We ran r²SCAN+rVV10 on polar orthorhombic (Pca21) Hf0.5Zr0.5O2 with Mg on 3.12% of the cation sites and compensating vacancies on 1.56% of the O sites ((111) film at -3% biaxial strain, one quasi-random Zr16Hf15MgO63 cell) and found that its ECN(O) is 3.4 and its d_mean(O), bond length is 2.113 Å.

We ran ωB97M-V//ωB97X-D3(BJ) on gaseous TaO2⁻ (anion of: tantalum dioxide) and found that its ground-state spin multiplicity (2S + 1) is 1.

When the oxidation of the Si–H bond in the SiGe cluster model SiH(GeH₃)F–H by H₂O₂ in aqueous solution (with 3 extra water molecules treated explicitly, 1 mol L⁻¹ etchant, oxidation via a multistep mechanism) is calculated with PBE0-D3(BJ)/SMD//B3LYP-D4 (remark: this method missed its lab check; the change with temperature is unreliable), the log10 of the pseudo-first-order Eyring rate constant per bond in s⁻¹ at 80 °C and 1 mol/L etchant is -2.0.

We ran rev-vdW-DF2//r²SCAN+rVV10 on the reaction Cl* + H* → HCl(g) (recombinative desorption) at neighbouring atoms of two dimers in one row (Si-Cl and Si-H) on otherwise clean Si(001)-2×1, with one C atom just under the site (2.36 nm² cell) (remark: not checked against measurements; a bare dimer is flat rather than buckled in some state; a state with two lone dangling bonds may have a lower, spin-polarized form) and found that its net reaction energy to the desorbed, separated products is 2.85 eV, its reaction energy to the adsorbed products, before desorption is 2.56 eV and its energy cost of desorbing the gaseous product from the surface is 0.29 eV.

When B in place of one Si atom 0.6 Å below the Ni-terminated δ-Ni2Si(100) surface (axes b < a < c) is calculated with RPBE on rescaled rev-vdW-DF2 geometries (remark: the same calculation in rev-vdW-DF2 missed its lab check on pure metals; the clean slab may be magnetic), the substitution energy E_sub with BH₃ gas minus 3/2 H₂ as the B reservoir and solid Si as the Si reservoir is 0.70 eV.

When an interstitial iron atom (Feᵢ) in 2H-tungsten(IV) sulfide is calculated with DD-RSH-CAM (remark: a lower state may be missing; this method missed its lab check on levels), the zero-phonon line energy E_ZPL for capture of a hole by the defect with charge +1 is 1.15 eV.

We ran scalar-relativistic CCSD(T) on a two-atom system of uncharged Si and Hf in free space (lowest potential curve found, separated-atom asymptote set to zero) (remark: not checked against measurements; lacks spin-orbit coupling, which matters here; less sure, as one determinant describes the pair poorly) and found that its interatomic potential energy U(r) at r = 1.6 Å is 7.410 eV, its interatomic potential energy U(r) at r = 2 Å is -1.413 eV and its interatomic potential energy U(r) at r = 2.2 Å is -2.629 eV.

We ran scalar-relativistic r²SCAN on a two-atom system of uncharged Cl and Mo in free space (lowest potential curve found, separated-atom asymptote set to zero) (remark: not checked against measurements) and found that its interatomic potential energy U(r) at r = 2 Å is -2.983 eV.

We ran HSE06 on r²SCAN geometries on a Ga atom (bonded to 5 O; 2.69 Å from the defect) at an O vacancy holding one H (charge -1; as H on metal; the missing O was bonded to 3 In and 1 Ga; nearest metals Ga at 1.3 Å, In at 1.7 Å, In at 2.6 Å, In at 2.6 Å and In at 3.7 Å) in non-crystalline In-Ga oxide of metal composition In:Ga = 3:1 (remark: such values missed their lab check; a learned potential made the glass; metals trap two of the electrons, and in HSE06 such forms are almost never as stable as charge +1; the sign means little, as η is near 1) and found that its ⁷¹Ga quadrupole coupling constant (C_Q) is 16.2 MHz.

When the aqueous conversion of [Cu(C5H7O2)(OH)]⁻ (T-shaped, singlet, ligand bound by 2 carbonyl O) to [Cu(C5H7O2)(OH)]⁻ (linear, singlet, ligand bound by 1 C) (ligand, in any protonation state: acetylacetonate) is calculated with PBE0-D3(BJ)/SMD//B3LYP-D4 with no outer waters (remark: not checked against measurements), the standard-state Gibbs free energy change (25 °C) is -2.4 kJ/mol.

We ran optB88-vdW//r²SCAN+rVV10 on diethylzinc adsorbed on TiN (100), bare (cell footprint 1.16 nm²) (remark: not checked against measurements) and found that its E_ads of the molecule (negative = bound) is -1.04 eV.

When a Zn atom (bonded to 5 O at 1.96 to 2.17 Å) in amorphous In-Ga-Zn-O (In:Ga:Zn = 5:1:6) (no defects, quench #3) is calculated with r²SCAN with semicore states (remark: such values missed their lab check; a learned potential made the glass; the sign means little, as η is near 1), the ⁶⁷Zn NQCC (C_Q) is 25.7 MHz.

We ran HSE06 on substitutional Ti on the Zr site in freestanding 1T-ZrSe₂ monolayer (remark: such sites, shapes and spins missed their lab check) and found that its spin magnetic moment per supercell, charge state -1 is 1 μ_B, its shortest Ti–Se interatomic distance at charge -1 is 2.61 Å and its Bader charge of the Ti atom in charge state -1 is 1.65 e.

When an In atom (neighbours O at 2.01, 2.07, 2.12, 2.19 and 2.32 Å; nearest metal In at 3.19 Å) in amorphous In-Ga-Zn-O (In:Ga:Zn = 2:2:1) (no defects, quench #7) is calculated with r2SCAN (remark: not checked against measurements; a learned potential made the glass), the initial-state In 1s core-level binding energy shift relative to the In average in the defect-free film is 0.20 eV.

When an O atom (bonded to 2 In and 1 Ga; 3.82 Å from the defect) at interstitial H (charge -1; as a hydroxyl; nearest metals Ga at 2.5 Å, Ga at 2.5 Å, Ga at 2.5 Å, In at 2.5 Å and Ga at 3.1 Å) in non-crystalline In-Ga oxide of metal composition In:Ga = 1:1 is calculated with HSE06 on r²SCAN geometries (remark: such values missed their lab check; a learned potential made the glass; metals trap two of the electrons, and in HSE06 such forms are almost never as stable as charge +1; includes a lasting rearrangement of the glass), the NQCC C_Q for ¹⁷O is 6.18 MHz.

We ran HSE06-D3(BJ)//r²SCAN+rVV10 on the reaction SiH4(g) → SiH3* + H* (dissociative adsorption) at the two atoms of one dimer (bare Si and bare Si) on adsorbate-free Si(001)-2×1 with one Ga atom on the nearest crystallographically similar top site not bonded to the site (cell cross-section 2.36 nm² parallel to the surface) (remark: not checked against measurements) and found that its reactant adsorption energy (negative if bound) is -0.57 eV and its energy change on going from the separated reactants to the product is -2.35 eV.